Simulation summary

[r2SCAN] BaB2O4 [P212121]: magnetic moment per atom = 0.00 Bohr magnetons per atom
[PBE] Pb2KCsF6 [P4/mmm]: magnetic moment per atom = 0.00 Bohr magnetons per atom
[PBE] tetragonal Heusler GaMnPt2: magnetic moment per atom = 1.04 Bohr magnetons per atom
[r²SCAN+rVV10] LaCsO2 [P-3m1]: magnetic moment per atom = 0.00 Bohr magnetons per atom
[r2SCAN] Hg4MgTbLi [I-4m2] (remark: 4f moments left out): magnetic moment per atom = 0.00 Bohr magnetons per atom
[HSE06] ThPbF6 [P-6]: magnetic moment per atom = 0.00 Bohr magnetons per atom
[r²SCAN+U] CoKO2 [P3121]: magnetic moment per atom = 0.00 Bohr magnetons per atom
[HSEsol] RbCsGe2Br6 [Fm-3m]: magnetic moment per atom = 0.00 Bohr magnetons per atom
[r²SCAN+D4] PBr3Cl6 [P1]: magnetic moment per atom = 0.00 Bohr magnetons per atom
[PBEsol] USbS [P4/nmm]: magnetic moment per atom = 0.84 Bohr magnetons per atom
[r2SCAN] shandite-type Ni3Sn2S2 [R-3m]: magnetic moment per atom = 0.00 Bohr magnetons per atom
[r2SCAN] Ir4Zr3HfSb4 [P-43m]: magnetic moment per atom = 0.00 Bohr magnetons per atom